Within ωB97M-V//ωB97X-D3(BJ), the gas-phase dissociative ionization e⁻ + 1-C6H12 → CH3CH2CH2CHCHCH2⁺ + H + 2 e⁻ (parent molecule: 1-hexene) is found to have a reaction threshold energy from thermochemistry at 0 K of 10.75 eV.